formula; symmetry; case; theory; remark; result
KThCuS3; Cmcm; neutral Cu vacancy, 36-atom cell, from the pure elements; PBEsol; -; defect formation energy 1.65 eV
InGa4BP6; P3m1; Ge substituting for P (site 5 of 6), 1 in 24; PET-OMat-S (machine-learned potential); -; substitution energy 1.63 eV
HfPtNiZn; I4̄m2; -; HSE06; doubtful: it includes the strain energy of another functional's geometry; energy of formation -0.74 eV/atom
RhNi₄; I4/m; -; PBEsol; -; volume 11.1 Å³/atom
NiCd₃; Pm3̄m; -; LDA (VWN)+SOC; -; density of states within about 0.4 eV of the Fermi level 0.449 states/eV per atom
BaLaZn₂Si₂(112̄0); P3̄m1; film 8.5 angstroms in thickness; r2SCAN+SOC; -; surface energy 1.08 J/m2
K₃ZrTa₂O₉; P3̄m1; neutral oxygen self-interstitial (Oᵢ), 45-site supercell; optB88-vdW; -; density of states within about 0.4 eV of the Fermi level 0.468 states/eV per atom
triiron silicide (Fe₃Si); P6₃/mmc; indium at the silicon position (In_Si), doped with 16.7% indium; PBEsol; -; "lattice constant a 5.017 Å; lattice constant c 4.111 Å; mean distance from the doped site to its 12 nearest neighbours 2.589 Å; change in volume per atom 6.005 %"
K₄PdP₂S₈; P1̄; nitrogen at the sulfur position (N_S) (site 4 of 4), sublattice concentration 1/16; r2SCAN; -; "lattice constant a 6.488 Å; lattice constant b 6.959 Å; lattice constant c 8.978 Å; mean distance from the doped site to its 2 nearest neighbours 1.832 Å; change in volume per atom -0.476 %"
CuAgBrCl₃; P1; -; r2SCAN+D3(BJ); -; volume 23.4 Å³/atom
Ni₈Si; I4/mmm; iron at the nickel position (Fe_Ni) (next to 11 Ni and 1 Si), sublattice concentration 1/24; PBEsol; -; "density of states within about 0.4 eV of the Fermi level 1.261 states/eV per atom; spin polarisation near the Fermi level -27.44 %; net spin moment of the cell 9.098 μB; largest spin moment on one atom 2.646 μB"
Cu₄Zn₃; C2/m; -; PET-MAD-S 1.6 (machine-learned potential); -; volume 12.3 Å³/atom